{"formula": "clean W(110) surface", "case": "reaction Mo(MeCp)(CO)2(NO) → O* + C8H7MoNO2* (Mo(MeCp)(CO)2(NO) = dicarbonyl(methylcyclopentadienyl)(nitrosyl)molybdenum) at a full inhibitor layer of aniline (bound by aniline → C6H6N* + ½ H2; 2.7 per nm²), less one molecule per cell,, 1.48 nm² surface unit cell", "xc": "rev-vdW-DF2//r2SCAN+rVV10", "remark": "not checked against measurements", "energy change of reaction from isolated reactants to adsorbed products [eV]": -6.78}
{"formula": "clean Ru(0001) surface", "case": "RuO4 adsorbed on a full inhibitor layer of (dimethylamino)dimethyl(octyl)silane (bound by SiMe2(nOct)(NMe2) → SiC12H28N* + ½ H2; 1.9 per nm²), less one molecule per cell,, 1.57 nm² surface unit cell", "xc": "rev-vdW-DF2//r2SCAN+rVV10", "remark": "not checked against measurements; the reference layer relaxed to a lower form", "molecular ΔE_ads (negative for binding) [eV]": -3.64}
{"formula": "clean Rh(111) surface", "case": "reaction Hf(NMe2)4 → Hf(NMe2)3* + NMe2* (Hf(NMe2)4 = tetrakis(dimethylamido)hafnium) at a full inhibitor layer of butanethiol (bound by BuSH → C4H9S* + ½ H2; 7.0 per nm²), less one molecule per cell,, 0.99 nm² surface unit cell, gas-phase pressure of 10 Pa", "xc": "transition-state theory on optB88-vdW//r2SCAN+rVV10", "remark": "not checked against measurements; a surface atom is drawn up, over an unknown barrier; from a constrained structure, not a true saddle; its electronic state is in doubt; r2SCAN+rVV10's magnetism here may be an artefact; the reference layer relaxed to a lower form; with estimated vibrations", "base-10 logarithm of the unimolecular rate constant from the adsorbed state in s⁻¹ at 250 °C": -49.4}
{"formula": "bare Cu(111)", "case": "bis(ethylcyclopentadienyl)ruthenium adsorbed on a full inhibitor layer of butyltrihydroxysilane (bound by Si(nBu)(OH)3 → SiC4H11O3* + ½ H2; 5.4 per nm²), 1.48 nm² cell", "xc": "transition-state theory on optB88-vdW//r2SCAN+rVV10", "remark": "not checked against measurements; the reference layer relaxed to a lower form; with estimated vibrations", "log10(k_des/s⁻¹) for molecular desorption at 150 °C": 11.2, "log10(k_des/s⁻¹) for molecular desorption at 250 °C": 12.6}
{"formula": "non-crystalline HfO₂ with an areal fluorine density of 6.7 atoms nm⁻²", "case": "reaction C4H9S* → C4H8 + S* + H* at a full inhibitor layer of butanethiol (bound by BuSH + F* → C4H9S* + HF; 4.2 per nm²), 1.19 nm² surface unit cell", "xc": "transition-state theory on HSE06-D3(BJ)//r2SCAN+rVV10", "remark": "r2SCAN+rVV10 missed its lab check on layers' densities and losses; one patch of a glass that a learned potential made; the loss may only thin the layer; the slab has a lower form", "lg(r_net / s⁻¹) per site, competing pathways excluded, T = 150 °C": -14.2, "lg(r_net / s⁻¹) per site, competing pathways excluded, T = 250 °C": -8.9, "lg(r_net / s⁻¹) per site, competing pathways excluded, T = 350 °C": -5.4, "lg(r_net / s⁻¹) per site, competing pathways excluded, T = 450 °C": -2.8}
{"formula": "non-crystalline Al₂O₃ with an areal fluorine density of 7.2 atoms nm⁻²", "case": "methoxo(methyl)bis(methylcyclopentadienyl)hafnium adsorbed, 2.22 nm² surface unit cell", "xc": "transition-state theory on r2SCAN+rVV10", "remark": "not checked against measurements; one patch of a glass that a learned potential made; the slab has a lower form", "Ea(molecular desorption, 250 °C) in the Arrhenius rate law [eV]": 2.06, "base-10 logarithm of the Arrhenius A factor for non-dissociative desorption in s⁻¹ at 250 °C": 20.6, "log10(k_des/s⁻¹) for molecular desorption at 150 °C": -4.0, "log10(k_des/s⁻¹) for molecular desorption at 250 °C": 0.7, "log10(k_des/s⁻¹) for molecular desorption at 350 °C": 3.9, "log10(k_des/s⁻¹) for molecular desorption at 450 °C": 6.2}
{"formula": "bare TiN(100) slab", "case": "reaction [C5H7N2]* + Ru(tmm)(CO)3 → [C5H7N2]Ru(tmm)(CO)2* + CO (Ru(tmm)(CO)3 = tricarbonyl(trimethylenemethane)ruthenium) at a full inhibitor layer of 1,3-dimethylimidazol-2-ylidene (bound by IMe → C5H7N2* + ½ H2; 3.4 per nm²), 1.78 nm² surface unit cell", "xc": "optB88-vdW//r2SCAN+rVV10", "remark": "not checked against measurements; from a constrained structure, not a true saddle; its electronic state is in doubt", "reaction barrier from the adsorbed state [eV]": 4.12}
{"formula": "amorphous Si₃N₄ with surface densities of 4.3 NH₂ and 4.3 NH per nm²", "case": "reaction Ru(tmm)(CO)3 → Ru(tmm)(CO)2* + CO (Ru(tmm)(CO)3 = tricarbonyl(trimethylenemethane)ruthenium) at a full inhibitor layer of octylphosphonic acid (bound by OctPO3H2 + NH2* → PC8H18O3* + NH3; 4.3 per nm²), less one molecule per cell,, 1.16 nm² surface unit cell, gas-phase pressure of 10 Pa", "xc": "transition-state theory on rev-vdW-DF2//r2SCAN+rVV10", "remark": "not checked against measurements; a lower path may exist; a structure isn't fully relaxed; energies may be too low, as the slab itself rearranged; from a constrained structure, not a true saddle; its edge-sharing tetrahedra may be unusually reactive; one patch of a glass that a learned potential made; the final products' energy is unknown; the reference layer relaxed to a lower form; the slab has a lower form; with estimated vibrations", "lg(r_net / s⁻¹) per site, competing pathways excluded, T = 150 °C": -75.9, "lg(r_net / s⁻¹) per site, competing pathways excluded, T = 250 °C": -61.5, "lg(r_net / s⁻¹) per site, competing pathways excluded, T = 350 °C": -51.6}
{"formula": "dried amorphous SiO2, with strained, exposed Si and 1.4 free OH per nm²", "case": "reaction O-H* + RuCp2 → O-Ru(C5H5)* + CpH (RuCp2 = bis(cyclopentadienyl)ruthenium), 1.45 nm² cell, gas at 10 Pa", "xc": "transition-state theory on r2SCAN+rVV10", "remark": "this method missed its lab check on sticking probabilities; one patch of a glass that a learned potential made; the slab has a lower form", "lg(r_net / s⁻¹) per site, competing pathways excluded, T = 150 °C": -18.9, "lg(r_net / s⁻¹) per site, competing pathways excluded, T = 250 °C": -14.5, "lg(r_net / s⁻¹) per site, competing pathways excluded, T = 350 °C": -11.4, "lg(r_net / s⁻¹) per site, competing pathways excluded, T = 450 °C": -9.3}
{"formula": "amorphous WO₃ with 4.1 OH/nm² (native-oxide model for W) after O-H* + MoO₂Br₂ → O-MoO₂Br* + HBr", "case": "reaction MoO2Br* + H2 → (MoO2Br·H2)* (with its H-H bond parted), 1.46 nm² surface unit cell", "xc": "r2SCAN+rVV10", "remark": "not checked against measurements; one patch of a glass that a learned potential made; the path was followed in a higher electronic state", "energy change of reaction from isolated reactants to adsorbed products [eV]": -0.30}
{"formula": "amorphous MoO₃ slab with a surface OH density of 4.1 per nm², modeling the native oxide on molybdenum", "case": "reaction [C5H5N]* + Ru(tmm)(CO)3 → [C5H5N]Ru(tmm)(CO)2* + CO (Ru(tmm)(CO)3 = tricarbonyl(trimethylenemethane)ruthenium) at a full inhibitor layer of pyridine (bound by pyridine → C5H4N* + H*; 2.0 per nm²), 1.46 nm² surface unit cell", "xc": "optB88-vdW//r2SCAN+rVV10", "remark": "not checked against measurements; a structure isn't fully relaxed; one patch of a glass that a learned potential made", "energy change of reaction from isolated reactants to adsorbed products [eV]": 0.76}
{"formula": "hydroxylated hexagonal La₂O₃(0001) slab with a surface OH concentration of 10.0 nm⁻²", "case": "reaction O-H* + Ru(EtCp)2 → O-Ru(EtCp)* + EtCpH (Ru(EtCp)2 = bis(ethylcyclopentadienyl)ruthenium), 1.20 nm² surface unit cell, gas-phase pressure of 10 Pa", "xc": "transition-state theory on rev-vdW-DF2//r2SCAN+rVV10", "remark": "this method missed its lab check on sticking probabilities; the slab has a lower form; the surface has many forms, and lower ones may exist", "lg(r_net / s⁻¹) per site, competing pathways excluded, T = 150 °C": -18.3, "lg(r_net / s⁻¹) per site, competing pathways excluded, T = 250 °C": -15.1, "lg(r_net / s⁻¹) per site, competing pathways excluded, T = 350 °C": -12.9, "lg(r_net / s⁻¹) per site, competing pathways excluded, T = 450 °C": -11.3}
{"formula": "clean W(110) compared with amorphous HfO₂ with an OH density of 6.7 nm⁻²", "case": "initial uptake of tris(cyclopentadienyl)lanthanum with no inhibitor, P_prec = 10 Pa", "xc": "transition-state theory on r2SCAN+rVV10 (no better than guessing on published processes)", "remark": "this method missed its lab check on sticking probabilities; first steps on ideal surfaces, not a film's selectivity; one patch of a glass that a learned potential made; this approach missed its lab check on selectivity; uptake on W(110) may be too high", "lg of the substrate-to-substrate uptake rate ratio, W(110) divided by HfO₂, T = 150 °C": 0.0, "lg of the substrate-to-substrate uptake rate ratio, W(110) divided by HfO₂, T = 250 °C": 0.0, "lg of the substrate-to-substrate uptake rate ratio, W(110) divided by HfO₂, T = 350 °C": 0.0}
{"formula": "Ge(100)-(2×1), with one H on each dimer atom", "case": "MoF6 adsorbed, 1.28 nm² cell", "xc": "HSE06-D3(BJ)//r2SCAN+rVV10", "remark": "not checked against measurements; an electron probably moves on adsorption; its electronic state is in doubt", "molecular ΔE_ads (negative for binding) [eV]": -0.68}
{"formula": "bare C54 TiSi₂(001) surface", "case": "(benzene)(1,3-cyclohexadiene)ruthenium adsorbed, 1.57 nm² surface unit cell", "xc": "RPBE//r2SCAN+rVV10", "remark": "not checked against measurements; the adsorbed molecule has a nearly broken bond; the slab has a lower form", "molecular ΔE_ads (negative for binding) [eV]": -0.95}
{"formula": "hydrogen-passivated Si₀.₅Ge₀.₅(100)-(2×1) surface with a single H on every dimer atom", "case": "reaction Ge-H* + RuO4 → Ge-(RuO4·H)*, 1.22 nm² surface unit cell", "xc": "HSE06-D3(BJ)//r2SCAN+rVV10", "remark": "r2SCAN+rVV10 missed its lab check on barriers; a lower, reacted state exists; one random arrangement of the alloy", "reaction barrier from the adsorbed state [eV]": 0.04}
{"formula": "clean Co(0001) surface", "case": "reaction CoCp(CO)2 → Co(C5H5)(CO)* + CO* (CoCp(CO)2 = dicarbonyl(cyclopentadienyl)cobalt), 0.84 nm² surface unit cell, gas-phase pressure of 10 Pa", "xc": "transition-state theory on r2SCAN+rVV10", "remark": "this method missed its lab check on sticking probabilities; with estimated vibrations", "Arrhenius activation energy at 250 °C, relative to the adsorbed state [eV]": 0.19, "log10 of the forward prefactor in s⁻¹ at 250 °C, with the adsorbed state as the initial state": 13.3, "base-10 logarithm of the unimolecular rate constant from the adsorbed state in s⁻¹ at 250 °C": 11.4, "common logarithm of the rate coefficient for the reverse process (per second) at 250 °C": 5.9, "log10 of the reaction probability per surface collision at 250 °C": 0.0}
{"formula": "wurtzite CoO(0001) with 5.7 bridging OH per nm² (a model of cobalt's native oxide)", "case": "reaction Ru(tmm)(CO)3 → Ru(tmm)(CO)2* + CO (Ru(tmm)(CO)3 = tricarbonyl(trimethylenemethane)ruthenium) at a full inhibitor layer of butylphosphonic acid (bound by BuPO3H2 → PC4H10O3* + H*; 2.8 per nm²), 1.40 nm² cell", "xc": "r2SCAN+rVV10", "remark": "not checked against measurements", "transition-state level, with the zero of energy at the separated reactants [eV]": 1.81, "reaction barrier from the adsorbed state [eV]": 2.43, "ETS(inhibited) − ETS(uninhibited), each at its best site [eV]": 1.12}
{"formula": "clean Ir(111) surface", "case": "reaction RuCp2 → C10H9Ru* + H* (by C-H scission; RuCp2 = bis(cyclopentadienyl)ruthenium), 1.02 nm² surface unit cell, gas-phase pressure of 10 Pa", "xc": "transition-state theory on optB88-vdW//r2SCAN+rVV10", "remark": "r2SCAN+rVV10 missed its lab check on sticking probabilities; a higher saddle may lie on the way; assumes that the H is carried off; crowded by its periodic images; the adsorbed molecule has a nearly broken bond", "lg(r_net / s⁻¹) per site, competing pathways excluded, T = 150 °C": -2.5, "lg(r_net / s⁻¹) per site, competing pathways excluded, T = 250 °C": 0.5, "lg(r_net / s⁻¹) per site, competing pathways excluded, T = 350 °C": 2.5, "lg(r_net / s⁻¹) per site, competing pathways excluded, T = 450 °C": 3.4}
{"formula": "Si(100)-(2×1) with one Si–NH₂ and one Si–H per dimer and all Si–NH₂ sites along the same edge of the row", "case": "reaction Si-H* + MoOCl4 → Si-MoOCl3* + HCl, 1.18 nm² surface unit cell, gas-phase pressure of 10 Pa", "xc": "transition-state theory on optB88-vdW//r2SCAN+rVV10", "remark": "r2SCAN+rVV10 missed its lab check on sticking probabilities; an electron probably moves on adsorption; with estimated vibrations", "lg(r_net / s⁻¹) per site, competing pathways excluded, T = 150 °C": -0.1, "lg(r_net / s⁻¹) per site, competing pathways excluded, T = 250 °C": 2.0, "lg(r_net / s⁻¹) per site, competing pathways excluded, T = 350 °C": 1.9, "lg(r_net / s⁻¹) per site, competing pathways excluded, T = 450 °C": 1.5}